Computed values

1. amorphous multicomponent oxide with In, Ga and Zn cations in a mole ratio of 1:1:2, H atom (neighbours Zn at 1.61 Å (which has 3 O), Zn at 1.68 Å (3 O), In at 2.44 Å (4 O); nearest O at 2.87 and 2.92 Å) at an O vacancy holding two H (charge 0; as two H on metals; the missing O was bonded to 1 In, 1 Ga and 2 Zn; nearest metals In at 2.1 Å, Zn at 2.1 Å, Zn at 2.1 Å, Ga at 2.5 Å and Zn at 3.4 Å): LAK on r2SCAN geometries (remark: such values missed their lab check, which had only other elements; a learned potential made the glass; the sign means little, as η is near 1) ²H QCC (C_Q) 0.057 MHz, asymmetry parameter η of the electric field gradient tensor 0.91
2. amorphous In-Zn-O with In:Zn = 1:2, H atom (of a hydroxyl; nearest O at 0.993 and 2.55 Å; its O has Zn at 1.96 Å (which has 4 O), Zn at 2.00 Å (5 O), In at 2.20 Å (6 O); H at 1.54 Å) at two interstitial H from a split H2 (charge 0; as one H on metal and a hydroxyl; the metals nearest to either H are Zn at 1.6 Å, Zn at 2.4 Å, Zn at 2.4 Å, Zn at 2.5 Å and In at 2.6 Å): LAK on r2SCAN geometries (remark: such values missed their lab check, which had only other elements; a learned potential made the glass) ²H QCC (C_Q) 0.207 MHz, asymmetry parameter η of the electric field gradient tensor 0.07
3. amorphous Ga-Zn-O with Ga:Zn = 1:1, H atom (of a hydroxyl; nearest O at 0.970 and 2.42 Å; its O has Ga at 1.88 Å (which has 5 O), Zn at 2.12 Å (4 O)) at interstitial H (charge +1; as a hydroxyl; nearest metals Ga at 2.4 Å, Zn at 2.7 Å, Ga at 2.8 Å, Zn at 2.8 Å and Ga at 3.4 Å): HSE06 on r2SCAN geometries (remark: such values missed their lab check, which had only other elements; a learned potential made the glass) ²H QCC (C_Q) 0.288 MHz, asymmetry parameter η of the electric field gradient tensor 0.06
4. amorphous In-Ga-O with In:Ga = 2:1, H atom (of a hydroxyl; nearest O at 0.994 and 1.70 Å; its O has In at 2.24 Å (which has 3 O), In at 2.29 Å (5 O), In at 2.33 Å (7 O)) at interstitial H (charge -1; as a hydroxyl; nearest metals In at 2.6 Å, In at 2.6 Å, In at 2.6 Å, Ga at 2.8 Å and In at 2.9 Å): LAK on r2SCAN geometries (remark: such values missed their lab check, which had only other elements; a learned potential made the glass; it may ionize in a larger cell; metals trap two of the electrons, and in HSE06 such forms are almost never as stable as charge +1) ²H QCC (C_Q) 0.206 MHz, asymmetry parameter η of the electric field gradient tensor 0.05